Ta2Pd4Au3 in C2/m / HSE06 (remark: doubtful: it includes the strain energy of another functional's geometry) / heat of formation -0.4 eV atom⁻¹
CaTiPt<sub>6</sub> in No. 123 / PET-OMat-S (machine-learned potential) / stiffness matrix element C44 90.69 GPa / Poisson's ratio from the Hill-averaged bulk and shear moduli 0.314 / longitudinal sound velocity v<sub>l</sub> (polycrystalline) 4.073 km s⁻¹ / v<sub>t</sub> (polycrystal) 2.120 km s⁻¹ / Debye temperature from elastic constants 278.9 K
PbTa<sub>5</sub>C<sub>3</sub>Ge<sub>3</sub> in No. 156 / r2SCAN / calculated bandgap 0.0 eV
Cu<sub>4</sub>Si in No. 87 / HSE06 / average DOS within approximately ±0.2 eV of the Fermi level 0.178 states/eV per atom / shear modulus (VRH average) 45.91 GPa / modulus of elasticity (Hill average) 124.0 GPa / stiffness matrix element C11 191.4 GPa / stiffness matrix element C12 116.7 GPa / stiffness matrix element C13 115.1 GPa